DFT results

We ran r2SCAN+rVV10 on ReKH2Br8 (space group No. 2) and found that its mean spins with what they induce (Re) is 2 μB.
When magnesium thiogallate (space group No. 166) is calculated with r2SCAN+rVV10, the mean Bader basin volume (Mg) is 5.4 Å³, the mean Bader basin volume (Ga) is 12.7 Å³ and the mean Bader basin volume (S) is 28.4 Å³.
When Li2CsBr3 (space group No. 71) is calculated with r2SCAN + SOC, the valence spin splitting is 0.00 meV, the valence spin splitting coefficient α is 0.00 eV Å, the conduction spin splitting is 0.00 meV and the conduction spin splitting coefficient α is 0.00 eV Å.
When Al2CTe (space group I-42d) is calculated with r2SCAN meta-GGA, the elastic constant (C11) is 160 GPa, the elastic constant (C12) is 54.2 GPa, the elastic constant (C13) is 75.6 GPa, the elastic constant (C33) is 135 GPa, the elastic constant (C44) is 86.8 GPa and the elastic constant (C66) is 63.9 GPa.
When MoRh4Zn3 (space group P4/mmm) is calculated with r2SCAN meta-GGA, the states at the Fermi level is 0.35 per eV per atom.
We ran r2SCAN meta-GGA on Hf2Co3Zn2 (space group C2/m) and found that its nearest neighbours (Co–Co) is 2.47 Å, its nearest neighbours (Co–Zn) is 2.48 Å and its nearest neighbours (Hf–Co) is 2.67 Å.
When Rh4MnY2Ge3 (space group No. 115) is calculated with r2SCAN meta-GGA, the volume is 17.5 Å³/atom.
We ran r2SCAN meta-GGA on Y7Pt2S2 (space group Imm2) and found that its elastic constant (C44) is 27.6 GPa, its elastic constant (C55) is 44.8 GPa and its elastic constant (C66) is 44.1 GPa.
We ran r2SCAN+U on VZnBaF7 (space group No. 14) and found that its distance to the next valence band of its spin is 0.00 eV and its distance to the valence top of the other spin is 2.16 eV.
We ran r2SCAN+rVV10 on NpRb2Cl6 (space group No. 225) and found that its shear modulus is 8.0 GPa, its Young's modulus is 20.8 GPa, its Poisson ratio is 0.29, its density is 3.80 g/cm³, its hydrostatic bulk modulus is 16.8 GPa and its universal anisotropy index is 0.36.
We ran r2SCAN meta-GGA on NbZnF6 (space group No. 149) and found that its net magnetic moment is 0.00 μB/atom.
We ran r2SCAN meta-GGA on La3PdGe3 (space group Imm2) and found that its mean Bader basin volume (La) is 24.6 Å³, its mean Bader basin volume (Pd) is 23.5 Å³ and its mean Bader basin volume (Ge) is 27.1 Å³.
We ran HSE06 hybrid DFT on calcium metavanadate (space group No. 31) and found that its calculated least direct gap is 4.01 eV and its calculated band gap with spin-orbit coupling is 3.95 eV.
When SrRhPdBi2 (space group P21/m) is calculated with r2SCAN+rVV10, the mean Bader charge (Sr) is 1.43 e, the mean Bader charge (Rh) is -0.68 e, the mean Bader charge (Pd) is -0.74 e and the mean Bader charge (Bi) is -0.01 e.
We ran r2SCAN+rVV10 on MgI2·8H2O (space group No. 64) and found that its mean Bader basin volume (Mg) is 4.5 Å³, its mean Bader basin volume (O) is 19.0 Å³, its mean Bader basin volume (H) is 2.4 Å³ and its mean Bader basin volume (I) is 54.7 Å³.
When Al3GdPb2O8 (space group No. 224) is calculated with r2SCAN meta-GGA, the mean Bader charge (Pb) is 1.35 e, the mean Bader charge (Gd) is 2.22 e, the mean Bader charge (Al) is 2.57 e and the mean Bader charge (O) is -1.58 e.